[r2SCAN+rVV10] Cs₂Pb₂PaS₆ [C2/m]: Cs 5p electron count per atom (filled states) = 6.0, cesium 5p band centre (filled states only, Fermi level at zero) = -8.13 eV, Pb 6s electron count per atom (filled states) = 1.8, lead 6s band centre (filled states only, Fermi level at zero) = -6.49 eV, Pb 6p electron count per atom (filled states) = 1.6, Pa 6d electron count per atom (filled states) = 2.8
[DFT-r2SCAN] VCuZn6 [Amm2]: V 3d electron count per atom (filled states) = 4.4, vanadium 3d band centre (filled states only, Fermi level at zero) = -1.41 eV, Cu 3d electron count per atom (filled states) = 9.8, copper 3d band centre (filled states only, Fermi level at zero) = -3.28 eV, Zn 3d electron count per atom (filled states) = 10, zinc 3d band centre (filled states only, Fermi level at zero) = -7.75 eV
[DFT-r2SCAN] Gd₄NCl₅ [C2/m]: Gd 5d electron count per atom (filled states) = 1.8, normalized first moment of the occupied Gd 5d projected density of states about the VBM = -3.22 eV, Gd 4f electron count per atom (filled states) = 7.1, normalized first moment of the occupied Gd 4f projected density of states about the VBM = -5.82 eV, N 2p electron count per atom (filled states) = 4.0, normalized first moment of the occupied N 2p projected density of states about the VBM = -4.12 eV
[r2SCAN+U] KFeTc2O8 [C2/m]: O 2p electron count per atom (filled states) = 4.8, oxygen 2p band centre (filled states only, Fermi level at zero) = -5.35 eV
[DFT-r2SCAN] Sc₂MgCoC [P4/mmm]: Sc 3d electron count per atom (filled states) = 2.0, scandium 3d band centre (filled states only, Fermi level at zero) = -1.93 eV, Co 3d electron count per atom (filled states) = 7.7, cobalt 3d band centre (filled states only, Fermi level at zero) = -2.61 eV, C 2p electron count per atom (filled states) = 3.5, carbon 2p band centre (filled states only, Fermi level at zero) = -3.90 eV
[r2SCAN+rVV10] La(H2PO2)3·H2O [P-1]: La 5d electron count per atom (filled states) = 1.1, normalized first moment of the occupied La 5d projected density of states about the VBM = -3.21 eV, La 4f electron count per atom (filled states) = 0.2, normalized first moment of the occupied La 4f projected density of states about the VBM = -2.12 eV, H 1s electron count per atom (filled states) = 0.9, normalized first moment of the occupied H 1s projected density of states about the VBM = -4.16 eV
[DFT-r2SCAN] Sr₃Rh₃Cu₈ [Immm]: Rh 4d electron count per atom (filled states) = 8.8, rhodium 4d band centre (filled states only, Fermi level at zero) = -1.75 eV, Cu 3d electron count per atom (filled states) = 9.8, copper 3d band centre (filled states only, Fermi level at zero) = -2.83 eV
[r2SCAN+rVV10] Na₂LiPaSe₄ [P2/m]: Pa 6d electron count per atom (filled states) = 2.8, Pa 5f electron count per atom (filled states) = 1.7, normalized first moment of the occupied Pa 5f projected density of states about the VBM = -1.04 eV, Se 4p electron count per atom (filled states) = 4.7, normalized first moment of the occupied Se 4p projected density of states about the VBM = -1.60 eV
[r2SCAN+U] Ba₂CaCoFe₂F₁₄ [C2/c]: F 2p electron count per atom (filled states) = 5.7, normalized first moment of the occupied F 2p projected density of states about the VBM = -3.72 eV
[DFT-r2SCAN] In₄Ga [P4/nbm]: In 5s electron count per atom (filled states) = 1.2, indium 5s band centre (filled states only, Fermi level at zero) = -4.67 eV, In 5p electron count per atom (filled states) = 1.7, indium 5p band centre (filled states only, Fermi level at zero) = -3.57 eV, Ga 4s electron count per atom (filled states) = 1.1, gallium 4s band centre (filled states only, Fermi level at zero) = -6.20 eV
[DFT-r2SCAN] Y4ZnInAl2 [R-3m]: In 5p electron count per atom (filled states) = 2.2, indium 5p band centre (filled states only, Fermi level at zero) = -2.31 eV, Al 3p electron count per atom (filled states) = 2.3, aluminum 3p band centre (filled states only, Fermi level at zero) = -1.99 eV
[DFT-r2SCAN] LaPdAgAu [R3m]: La 5d electron count per atom (filled states) = 2.1, lanthanum 5d band centre (filled states only, Fermi level at zero) = -2.58 eV, La 4f electron count per atom (filled states) = 0.2, lanthanum 4f band centre (filled states only, Fermi level at zero) = -2.50 eV, Pd 4d electron count per atom (filled states) = 9.4, palladium 4d band centre (filled states only, Fermi level at zero) = -2.62 eV
[DFT-r2SCAN] Dy₅Ge₃C [P6₃/mcm]: Dy 5d electron count per atom (filled states) = 2.0, Ge 4s electron count per atom (filled states) = 1.4, germanium 4s band centre (filled states only, Fermi level at zero) = -8.03 eV, Ge 4p electron count per atom (filled states) = 3.2, germanium 4p band centre (filled states only, Fermi level at zero) = -1.79 eV, C 2p electron count per atom (filled states) = 3.2
[r2SCAN+rVV10] AgAuBr₄ [C2/c]: Ag 4d electron count per atom (filled states) = 9.9, normalized first moment of the occupied Ag 4d projected density of states about the VBM = -2.17 eV, Au 5d electron count per atom (filled states) = 9.2, normalized first moment of the occupied Au 5d projected density of states about the VBM = -4.47 eV, Br 4p electron count per atom (filled states) = 5.3, normalized first moment of the occupied Br 4p projected density of states about the VBM = -2.60 eV
[DFT-r2SCAN] Rh6IrGa [P4/mmm]: Ga 4p electron count per atom (filled states) = 2.2, gallium 4p band centre (filled states only, Fermi level at zero) = -4.06 eV
[DFT-r2SCAN] Sr₂NiPt₃Sn₄ [P-4m2]: Ni 3d electron count per atom (filled states) = 9.0, nickel 3d band centre (filled states only, Fermi level at zero) = -1.49 eV, Pt 5d electron count per atom (filled states) = 9.2, platinum 5d band centre (filled states only, Fermi level at zero) = -3.52 eV, Sn 5s electron count per atom (filled states) = 1.5, tin 5s band centre (filled states only, Fermi level at zero) = -7.75 eV
[DFT-r2SCAN] RbYSiO₄ [P2₁/m]: O 2p electron count per atom (filled states) = 5.1, normalized first moment of the occupied O 2p projected density of states about the VBM = -1.91 eV
[r2SCAN+rVV10] C₁₂H₁₆Cl₆N₂O₃ [P2/c]: C 2p electron count per atom (filled states) = 2.6, normalized first moment of the occupied C 2p projected density of states about the VBM = -4.85 eV, H 1s electron count per atom (filled states) = 0.5, normalized first moment of the occupied H 1s projected density of states about the VBM = -6.59 eV, O 2p electron count per atom (filled states) = 5.0, normalized first moment of the occupied O 2p projected density of states about the VBM = -3.87 eV
[r2SCAN+rVV10] KNaPbCl₆ [P-31c]: K 3p electron count per atom (filled states) = 6.0, normalized first moment of the occupied K 3p projected density of states about the VBM = -10.84 eV, Pb 6s electron count per atom (filled states) = 1.3, normalized first moment of the occupied Pb 6s projected density of states about the VBM = -7.40 eV, Pb 6p electron count per atom (filled states) = 1.6, Cl 3p electron count per atom (filled states) = 5.5
[DFT-r2SCAN] Yb2Cd(BO3)2 [C2/m]: Yb 5d electron count per atom (filled states) = 0.9, ytterbium 5d band centre (filled states only, Fermi level at zero) = -7.45 eV, Yb 4f electron count per atom (filled states) = 13.7, ytterbium 4f band centre (filled states only, Fermi level at zero) = -0.13 eV, Cd 4d electron count per atom (filled states) = 9.9, cadmium 4d band centre (filled states only, Fermi level at zero) = -10.70 eV
[DFT-r2SCAN] NbGaAl [Cmcm]: Al 3p electron count per atom (filled states) = 2.1, aluminum 3p band centre (filled states only, Fermi level at zero) = -3.41 eV
[DFT-r2SCAN] GaNpO₄(OH)₂ [P-1]: Np 5f electron count per atom (filled states) = 3.5, normalized first moment of the occupied Np 5f projected density of states about the VBM = -2.22 eV, O 2p electron count per atom (filled states) = 4.6, normalized first moment of the occupied O 2p projected density of states about the VBM = -2.71 eV, H 1s electron count per atom (filled states) = 0.3, normalized first moment of the occupied H 1s projected density of states about the VBM = -5.76 eV
[DFT-r2SCAN] ZrMnCoP₂ [I-4m2]: P 3p electron count per atom (filled states) = 3.6, phosphorus 3p band centre (filled states only, Fermi level at zero) = -5.79 eV
[DFT-r2SCAN] Sr₂Ca₆Ir [Fm-3m]: Ir 5d electron count per atom (filled states) = 9.0, iridium 5d band centre (filled states only, Fermi level at zero) = -2.12 eV
[DFT-r2SCAN] yttrium(III) formate [R3m]: O 2p electron count per atom (filled states) = 4.7, normalized first moment of the occupied O 2p projected density of states about the VBM = -3.22 eV
[r2SCAN+U] Ba₂YPuO₆ [I4/m]: Pu 5f electron count per atom (filled states) = 4.6, normalized first moment of the occupied Pu 5f projected density of states about the VBM = -1.52 eV, O 2p electron count per atom (filled states) = 4.9, normalized first moment of the occupied O 2p projected density of states about the VBM = -1.99 eV
[r2SCAN+U] Cd₃V₄(PO₄)₆ [P-1]: Cd 4d electron count per atom (filled states) = 9.9, normalized first moment of the occupied Cd 4d projected density of states about the VBM = -7.32 eV, V 3d electron count per atom (filled states) = 3.1, normalized first moment of the occupied V 3d projected density of states about the VBM = -2.19 eV, P 3p electron count per atom (filled states) = 1.0, normalized first moment of the occupied P 3p projected density of states about the VBM = -6.55 eV
[r2SCAN+U] BaSrInWO₆ [C2/c]: Ba 5p electron count per atom (filled states) = 5.9, normalized first moment of the occupied Ba 5p projected density of states about the VBM = -12.52 eV, In 5s electron count per atom (filled states) = 0.5, normalized first moment of the occupied In 5s projected density of states about the VBM = -7.70 eV, In 5p electron count per atom (filled states) = 0.7, normalized first moment of the occupied In 5p projected density of states about the VBM = -5.57 eV
[DFT-r2SCAN] GaRuO4 [P21/c]: Ga 4s electron count per atom (filled states) = 0.5, normalized first moment of the occupied Ga 4s projected density of states about the VBM = -6.45 eV, Ga 4p electron count per atom (filled states) = 0.7, normalized first moment of the occupied Ga 4p projected density of states about the VBM = -4.61 eV, Ru 4d electron count per atom (filled states) = 5.5, normalized first moment of the occupied Ru 4d projected density of states about the VBM = -4.27 eV
[DFT-r2SCAN] TaNbW₂ [F-43m]: Ta 5d electron count per atom (filled states) = 4.0, tantalum 5d band centre (filled states only, Fermi level at zero) = -2.02 eV, Nb 4d electron count per atom (filled states) = 4.3, niobium 4d band centre (filled states only, Fermi level at zero) = -2.07 eV, W 5d electron count per atom (filled states) = 4.9, tungsten 5d band centre (filled states only, Fermi level at zero) = -2.23 eV
[DFT-r2SCAN] BaRhIn3 [Cmmm]: In 5p electron count per atom (filled states) = 2.2, indium 5p band centre (filled states only, Fermi level at zero) = -2.71 eV
[DFT-r2SCAN] La₆RuRh [R-3]: Rh 4d electron count per atom (filled states) = 8.3, rhodium 4d band centre (filled states only, Fermi level at zero) = -3.00 eV